Within r2SCAN, an O atom (bonded to 3 In and 1 Zn; 2.71 Å from the defect) at interstitial H (charge -1; as H on metal; nearest metals Zn at 1.6 Å, Zn at 1.7 Å, In at 2.7 Å, Zn at 2.7 Å and In at 2.8 Å) in amorphous In-Zn oxide (In:Zn = 1:3) (remark: such values missed their lab check; a learned potential made the glass; usually not the lowest form at this charge) is found to have a ¹⁷O C_Q of 2.90 MHz and an asymmetry parameter of the nuclear quadrupole interaction of 0.14.
Within r2SCAN, the point defect O$_{\mathrm{i}}$ in Ag (metallic silver) (space group No. 225) (energetically favored site, oxygen surrounded by 6 Ag, supplied by H$_2$O decomposition giving off H$_2$) (remark: this method missed its lab check on heats of solution) is found to have a solution energy without ZPE correction of 2.57 eV and a solution energy E$_{sol}$ including zero-point energy of 2.32 eV.
Within ωB97M-V/SMD//B3LYP-D4, the intermediate in the aqueous oxidation of the Si-Si bond of Si(GeH3)2(OH)-SiH3 (a cluster model of SiGe) by peracetic acid (3 further explicit waters, etchant at 1 mol/L, multistep oxidation; at this point: adduct) is found to have a bond order (Wiberg) of the Si–Si linkage to the departing fragment of 0.93, an IAO atomic charge at the Si centre of 0.75 e and an IAO charge on the leaving Si of 0.34 e.
Within PBEsol ΔSCF on r2SCAN geometries, the Vac$_{\mathrm{N}}$-Mg$_{\mathrm{Si}}$ complex in beta-trisilicon tetranitride (charge -1, on the N site with 3 Si at 1.73 Å, atom: Si with 3 N at 1.74 to 1.77 Å, 1.6 Å from the defect) (remark: such values missed their lab check; the frozen core may make Si's shifts 10 to 20% too large) is found to have a Si 2p core-level shift relative to the perfect crystal of -0.50 eV.
Within LDA, the P21/c monoclinic phase of Hf$_{0.5}$Zr$_{0.5}$O$_2$ with Ge dopants occupying 6.25% of cation sites (epitaxially strained to the (111) plane of the polar phase at -1% biaxial strain, in its own lowest-energy orientation, single Hf$_{15}$Zr$_{15}$Ge$_2$O$_{64}$ SQS) (remark: not checked against measurements; the monoclinic phase is strongly distorted) is found to have a smallest pseudocubic lattice constant of 4.998 angstrom, a b$_{pc}$ (a$_{pc}$ ≤ b$_{pc}$ ≤ c$_{pc}$) of 5.106 angstrom and a pseudocubic long-axis length of 5.306 angstrom.
the gas-phase dissociative ionization e⁻ + SiHMe(OEt) → SiH(OEt)⁺ + CH3 + 2 e⁻ was studied in CCSD(T)//ωB97X-D3(BJ) (remark: not checked against measurements), where its reaction threshold energy from thermochemistry at 0 K equals 10.54 eV.
Within PBE0-D3(BJ), the gas-phase reaction AuMe(NCMe) → AuMe + MeCN (NCMe: acetonitrile) is found to have a d$_{reactant}$(Au-N), leaving ligand of 2.035 angstrom, a Wiberg-Mayer bond order to the leaving group (total) of 0.33, a relaxed force constant of the cleaved bond, before cleavage of 152 N/m, a Bader charge of the leaving ligand in the reactant of 0.07 e and a ΔE$_{elec}$ for dissociation into unrelaxed fragments of 116 kJ mol⁻¹.
Within LAK on r2SCAN geometries, an O atom (bonded to 1 In, 1 Ga and 1 Zn; 3.78 Å from the defect) at interstitial H (charge -1; as a hydroxyl; nearest metals Ga at 2.4 Å, In at 2.6 Å, Zn at 2.9 Å, Ga at 3.1 Å and Ga at 3.3 Å) in amorphous In-Ga-Zn oxide (In:Ga:Zn = 1:1:2) (remark: such values missed their lab check; a learned potential made the glass; metals trap two of the electrons, and in HSE06 such forms are almost never as stable as charge +1; includes a lasting rearrangement of the glass) is found to have a ¹⁷O C_Q of 4.14 MHz.
Rh(211): BH$_2$OC(CH$_3$)(CHC(CH$_3$)(O))* -> BHOC(CH$_3$)(CHC(CH$_3$)(O))* + H* was studied in rev-vdW-DF2 (remark: not checked against measurements; a bond is so stretched that an adsorbate may be little more than its pieces), where its reaction energy for separately adsorbed reactants and products equals -0.24 eV.
Within scalar-relativistic r2SCAN, an isolated pair of neutral Ni and Te atoms (lowest electronic state found, classical scattering by the repulsive part of the potential, by centre-of-mass energy) (remark: not checked against measurements) is found to have a momentum-transfer cross section at 100 eV of 4.31 Å², a momentum-transfer cross section at 300 eV of 2.79 Å², a momentum-transfer cross section at 1000 eV of 1.53 Å² and a momentum-transfer cross section at 3000 eV of 0.811 Å².
Within rev-vdW-DF2, the reaction Al(C2H5)2(MeCp)* → Al(C2H5)(MeCp)* + C2H5* on Al/Sc-terminated Al3Sc(111) (remark: this method missed its lab check) is found to have a barrier height from the adsorbed reactant to the transition state of 0.50 eV and a saddle-point energy with respect to the gaseous reactant of -1.17 eV.
Lu/Ta co-substituted Pca2₁ ZrO$_2$ (Lu on 6.25% of cation sites, Ta on 6.25% of cation sites) (stress-free, Zr$_{28}$Lu$_2$Ta$_2$O$_{64}$ SQS supercell, one configuration) was studied in r2SCAN (remark: not checked against measurements), where its cell length a equals 5.284 angstrom, its cell parameter b equals 5.071 angstrom and its c lattice parameter equals 5.098 angstrom.
Within HSE06, the point defect N$_{\mathrm{O}}$ in cassiterite (tin(IV) oxide) (charge +2, spin 1/2, about C1 symmetry, nucleus: Sn with 5 O at 1.94 to 2.44 Å and 1 N at 2.06 Å, 2.06 Å from the atom with the most spin) (remark: this charge is never the stable one; the isotropic part lacks core polarization) is found to have a tin-119 hyperfine tensor eigenvalue with the smallest absolute value of 326 MHz, a ¹¹⁹Sn HFC tensor principal value (second largest in magnitude) of 331 MHz and a largest-magnitude principal value of the ¹¹⁹Sn hyperfine tensor of 342 MHz.
Within r2SCAN+rVV10, the reaction O-H* + O-AlCl2* → (O)2AlCl* + HCl (later ligand exchange; following O-H* + AlCl3 → O-AlCl2* + HCl; the grafted Al is bonded to one O and one OH of the surface) on α-cristobalite SiO2(101) with 4.9 single silanols per nm² (1.63 nm² cell) is found to have a change in activation barrier due to zero-point energy of -0.13 eV and a ΔE$_{ZPE}$ of the reaction, with the products at infinite separation of -0.15 eV.
*CH$_3$CCH → *CH$_2$CCH + *H on NiSi$_2$(111) (Si-terminated) was studied in rev-vdW-DF2 (remark: this method missed its lab check), where its barrier height from the adsorbed reactant to the transition state equals 1.03 eV and its saddle-point energy with respect to the gaseous reactant equals -0.76 eV.
Within transition-state theory on rev-vdW-DF2//r2SCAN+rVV10, dichlorobis(cyclopentadienyl)hafnium adsorbed on a full inhibitor layer of acetylacetone (enol) (bound by Hacac + OH* → C5H7O2* + H2O; 3.3 per nm²) on a-HfO$_2$ (6.7 OH/nm²) (A = 1.19 nm², P = 10 Pa) (remark: not checked against measurements; one patch of a glass that a learned potential made; with estimated vibrations) is found to have a log₁₀ of the equilibrium fractional surface coverage of the undissociated molecule at 250 °C, reactions excluded of -8.7.